Simulation summary

Q: What does r2SCAN+rVV10//rev-vdW-DF2 give for the reaction CHCCCHO* + O* → CHCCCO* + OH* on Ir(100) (remark: not checked against measurements)?
A: The ΔE_rxn (species adsorbed separately) is -0.12 eV.

Q: What does r²SCAN give for an O atom (bonded to 2 In and 2 Ga; 2.80 Å from the defect) at an O vacancy holding two H (charge 0; as two H on metals; the missing O was bonded to 3 Ga; nearest metals Ga at 1.9 Å, Ga at 2.3 Å, Ga at 2.4 Å, Ga at 2.9 Å and Ga at 3.0 Å) in non-crystalline In-Ga oxide of metal composition In:Ga = 1:2 (remark: such values missed their lab check; a learned potential made the glass)?
A: The nuclear quadrupole coupling constant C_Q of ¹⁷O is 4.28 MHz and the electric field gradient asymmetry parameter is 0.50.

Q: What does LDA give for perovskite LaLuO3 ((110) film at 0% biaxial strain, space group P-1, pseudocubic axes a ≤ b, single domain at 0 K and fixed strain) (remark: not checked against measurements)?
A: The lowest principal static k-value is 25.6, the intermediate principal component of the diagonalized static dielectric tensor is 28.7 and the largest eigenvalue of the static dielectric tensor is 35.2.

Q: What does PBEsol ΔSCF on r2SCAN+rVV10 geometries give for a Zn atom (bonded to 3 Cu of the surface) of the adsorbed product of the step ZnEt* → Zn* + Et* (earlier: ZnEt2 dissociates at its bond to Et) on adsorbate-free Cu(111) (coverage 1.14 per nm²) (remark: not checked against measurements; the product may have lower forms)?
A: The work-function-corrected Zn 2p3/2 core-level shift relative to Zn bonded to 2 C in gaseous ZnEt2 (adsorbate-free surface Φ added) is -1.95 eV.

Task: estimate the r²SCAN result for BP (space group F-43m) doped with Ge to 1.3×10²¹ cm⁻³ (3.12% substitution of B) (periodic array of neutral dopants, at the undoped r2SCAN lattice) (remark: not checked against measurements).
Answer: average linear lattice strain if the cell were allowed to relax 0.606 %, solute lattice expansion coefficient (linear strain per solute number density) 4.53 Å³ and calculated band gap change due to dopant-induced lattice strain alone 0.025 eV

Task: estimate the PBEsol ΔSCF on r2SCAN+rVV10 geometries result for a surface N atom (bonded to H and Si, and to C of the adsorbate; 1.2 Å below the adsorbate-free surface's top heavy atom) beside reacted CF3COOH (inserted into a surface Si-N bond) on amorphous Si2N2O with 1.7 NH2, 3.4 OH and 3.4 NH per nm² (coverage 0.85 per nm²) (remark: its lab check passed, but had no case like this; one small patch, and a learned potential made the glass; the surface is metastable, as it has a lower form; other products may be lower).
Answer: BE(N 1s) relative to E_vac of the surface prior to adsorption (single-line experimental calibration) 403.70 eV and ΔEB(N 1s) relative to the substrate line 1.41 eV

Q: What does PBEsol on r2SCAN geometries give for Mo dissolved in Nb4N3 (space group I4/mmm) (rich limits set by the pure elements or spontaneous vacancies, ignoring other compounds) (remark: the same calculation in r2SCAN missed its lab check)?
A: The equilibrium Ea for Nb-vacancy-assisted diffusion from the ground-state site, Nb-rich is 5.73 eV and the equilibrium activation energy Q for diffusion via Nb vacancies in the N-rich limit, measured from its lowest-energy site is 3.70 eV.

Task: estimate the TASK on r2SCAN geometries result for Be-substituted GaSb (F-43m, 3.12% Be occupancy on the Ga site, 5.5×10²⁰ cm⁻³) (periodic array of neutral dopants, at the undoped r2SCAN+rVV10 lattice, no spin-orbit coupling) (remark: not checked against measurements).
Answer: band velocity at EF normalised to the undoped value after correction for band folding by the dopant array 0.99, Fermi-surface spectral weight of the unfolded band 99 %, projection of the band onto Be atoms at the Fermi surface 0.5 % and band weight on replaced host atom (undoped, at FS) 0.7 %

Task: estimate the r²SCAN result for an extra C atom in amorphous Al60Ti40 (in one cell, at the most stable site, with nearby atoms Ti 2.00, Ti 2.03, Al 2.14, Ti 2.15, Ti 2.18, Ti 2.25 Å away) (remark: a learned potential made the glass).
Answer: wavenumber of the lowest of three localised carbon modes in a rigid host 435 cm-1, vibrational wavenumber of C in the frozen host (intermediate of three modes) 486 cm-1 and carbon vibrational wavenumber in the fixed host (highest of three modes) 680 cm-1

Q: What does rev-vdW-DF2 give for the surface reaction Ta(NH)Br3(ads) + H(ads) → Ta(NH)Br2(ads) + HBr(ads) on N-terminated ε-TaN(10-11) (remark: this method missed its lab check; the path's real top is probably higher; only an estimate, as no saddle converged)?
A: The barrier height from the separately adsorbed reactants is 1.86 eV.

Q: What does PW6B95-D3(BJ)//ωB97X-D3(BJ) give for SiHCl2OCH3 + CH3OH → SiCl2(OCH3)2 + H2 (gas-phase protonolysis)?
A: The enthalpy of reaction at 298 K is -104.7 kJ mol⁻¹.

Task: estimate the rev-vdW-DF2 result for hydrogen loss from adsorbed C2H6 (C2H6* → C2H5* + H*) on the Si/Ti-terminated C54-TiSi2(131) slab with bulk axes a < b < c (remark: not checked against measurements).
Answer: ΔE_rxn (species adsorbed separately) 0.26 eV